Calculated properties

With HSE, we obtain for the Hf_Al–Si_Al center in corundum (Al2O3) (charge -1, spin 1/2, about C3 symmetry, nucleus: O with 3 Al at 1.85 to 1.95 Å and 1 Si at 1.87 Å, 1.87 Å from the atom with the most spin, mean of 3 alike) (remark: this charge is never the stable one) an isotropic ¹⁷O HFCC of -92.7 MHz, a ¹⁷O dipolar hyperfine coupling T (A∥ = a_iso + 2T) of -12.6 MHz, a ¹⁷O quadrupole coupling constant of 2.01 MHz, an asymmetry parameter η of 0.54, an atomic spin population (Voronoi partitioning) of 0.087 electrons and a net s-electron spin within the atom's projector augmented-wave sphere of 0.010 electrons. Calculations on a vanadium substitutional on Zr in monoclinic O2Zr in P21/c (charge -1, spin 1, about C1 symmetry, nucleus: O with 3 Zr at 2.13 to 2.21 Å and 1 V at 2.33 Å, 2.33 Å from the atom with the most spin) with DD-PBE0 on HSE06 geometries yield an isotropic ¹⁷O HFCC of 1.21 MHz, a ¹⁷O dipolar hyperfine coupling T (A∥ = a_iso + 2T) of 0.81 MHz, a ¹⁷O quadrupole coupling constant of -0.48 MHz and an atomic spin population (Voronoi partitioning) of 0.000 electrons. Calculations on Y on Hf's site next to interstitial H in HfO2 in Pca21 (charge +1, spin 1/2, about C1 symmetry, nucleus: O with 3 Hf at 2.06 to 2.31 Å and 1 O at 2.36 Å, 2.36 Å from the atom with the most spin) with HSE (remark: the electron may be partly the host's own) yield an isotropic ¹⁷O HFCC of -40.9 MHz, a ¹⁷O dipolar hyperfine coupling T (A∥ = a_iso + 2T) of -48.1 MHz, a ¹⁷O quadrupole coupling constant of -4.67 MHz, an asymmetry parameter η of 0.44, an atomic spin population (Voronoi partitioning) of 0.294 electrons and a net s-electron spin within the atom's projector augmented-wave sphere of 0.007 electrons. With DD-PBE0 on HSE06 geometries, we obtain for Ga on Ge's site next to Si on Ge's site in rutile GeO2 in P42/mnm (charge +1, spin 1, about Cs symmetry, nucleus: O with 2 Ge at 1.98 to 2.01 Å and 1 Ga at 2.10 Å, with the most spin) an isotropic ¹⁷O HFCC of -27.7 MHz, a ¹⁷O dipolar hyperfine coupling T (A∥ = a_iso + 2T) of -64.3 MHz, a ¹⁷O quadrupole coupling constant of -12.1 MHz and an atomic spin population (Voronoi partitioning) of 0.848 electrons. With DD-PBE0 on HSE06 geometries, we obtain for the Hf_Si–S_O center in alpha-quartz O2Si (charge -1, spin 1/2, about C1 symmetry, nucleus: O with 1 Si at 1.59 Å and 1 Hf at 1.94 Å, 1.94 Å from the atom with the most spin) (remark: this charge is never the stable one) an isotropic ¹⁷O HFCC of -8.91 MHz, a ¹⁷O dipolar hyperfine coupling T (A∥ = a_iso + 2T) of -1.31 MHz, a ¹⁷O quadrupole coupling constant of -2.96 MHz and an atomic spin population (Voronoi partitioning) of 0.014 electrons. Calculations on the Cu_Zn–Mg_Zn center in OZn (charge +1, spin 1, about C1 symmetry, nucleus: O with 1 Cu at 1.89 Å and 3 Zn at 1.99 to 2.04 Å, 1.89 Å from the atom with the most spin) with DD-PBE0 on HSE06 geometries yield an isotropic ¹⁷O HFCC of -10.7 MHz, a ¹⁷O dipolar hyperfine coupling T (A∥ = a_iso + 2T) of -8.76 MHz, a ¹⁷O quadrupole coupling constant of -1.94 MHz and an atomic spin population (Voronoi partitioning) of 0.156 electrons. Calculations on Si on Y's site next to interstitial H in cubic Y2O3 in Ia-3 (charge +1, spin 1/2, on the Y site with 6 O at a mean 2.28 Å, about C1 symmetry, nucleus: O with 1 H at 1.00 Å and 3 Y at 2.26 to 2.37 Å, 3.1 Å from the atom with the most spin) with r2SCAN on HSE06 geometries (remark: this charge is never the stable one; in a test radical the isotropic part was over 25% off the all-electron value) yield an isotropic ¹⁷O HFCC of -71.0 MHz and a ¹⁷O dipolar hyperfine coupling T (A∥ = a_iso + 2T) of -15.8 MHz. With PBEsol on HSE06 geometries, we obtain for the point defect Se_O in monoclinic Ga2O3 (charge +1, spin 1/2, on the O site with 3 Ga at a mean 1.91 Å, about C1 symmetry, nucleus: O with 4 Ga at 1.88 to 2.14 Å, 2.98 Å from the atom with the most spin) (remark: this charge is never the stable one) an isotropic ¹⁷O HFCC of -14.4 MHz, a ¹⁷O dipolar hyperfine coupling T (A∥ = a_iso + 2T) of -5.49 MHz, a ¹⁷O quadrupole coupling constant of -1.98 MHz and an atomic spin population (Voronoi partitioning) of 0.034 electrons. With r2SCAN on HSE06 geometries, we obtain for the Al_Hf–Ta_Hf center in HfO4Zr in Pc (polar orthorhombic phase, Hf and Zr in alternate (001) planes, charge -1, spin 1/2, about C1 symmetry, nucleus: O with 1 Ta at 2.11 Å, 2 Zr at 2.13 to 2.27 Å and 1 Hf at 2.27 Å, 2.11 Å from the atom with the most spin) (remark: in a test radical the isotropic part was over 25% off the all-electron value) an isotropic ¹⁷O HFCC of -2.29 MHz and a ¹⁷O dipolar hyperfine coupling T (A∥ = a_iso + 2T) of -3.18 MHz. With PBEsol on HSE06 geometries, we obtain for the Ge_La–O_i center in hexagonal La2O3 in P-3m1 (charge +2, spin 1/2, about C1 symmetry, nucleus: O with 1 Ge at 1.77 Å and 3 La at 2.64 to 2.65 Å, 2.71 Å from the atom with the most spin) an isotropic ¹⁷O HFCC of -3.12 MHz, a ¹⁷O dipolar hyperfine coupling T (A∥ = a_iso + 2T) of -5.11 MHz, a ¹⁷O quadrupole coupling constant of -5.66 MHz and an atomic spin population (Voronoi partitioning) of 0.031 electrons. With r2SCAN on HSE06 geometries, we obtain for a vanadium substitutional on Ti in anatase (O2Ti) (charge +2, spin 1/2, about C1 symmetry, nucleus: O with 1 V at 1.91 Å and 2 Ti at 1.99 to 2.01 Å, 2.64 Å from the atom with the most spin) (remark: a lower, rearranged state exists; in a test radical the isotropic part was over 25% off the all-electron value) an isotropic ¹⁷O HFCC of -11.4 MHz and a ¹⁷O dipolar hyperfine coupling T (A∥ = a_iso + 2T) of -8.37 MHz. Calculations on the Ga_Mg–Sc_Mg center in MgO (charge -1, spin 1/2, about C2v symmetry, nucleus: O with 5 Mg at 2.07 to 2.12 Å and 1 Sc at 2.32 Å, 2.32 Å from the atom with the most spin, mean of 2 alike) with DD-PBE0 on HSE06 geometries yield an isotropic ¹⁷O HFCC of 1.08 MHz, a ¹⁷O dipolar hyperfine coupling T (A∥ = a_iso + 2T) of -0.85 MHz, a ¹⁷O quadrupole coupling constant of 0.37 MHz and an atomic spin population (Voronoi partitioning) of 0.010 electrons. With PBEsol on HSE06 geometries, we obtain for the point defect Ni_Hf in HfO4Si in I41/amd (charge -2, spin 1, about C2v symmetry, nucleus: O with 1 Si at 1.61 Å, 1 Hf at 2.06 Å and 1 Ni at 2.13 Å, 2.13 Å from the atom with the most spin, mean of 2 alike) an isotropic ¹⁷O HFCC of -18.3 MHz, a ¹⁷O dipolar hyperfine coupling T (A∥ = a_iso + 2T) of -6.51 MHz, a ¹⁷O quadrupole coupling constant of -2.65 MHz and an atomic spin population (Voronoi partitioning) of 0.069 electrons.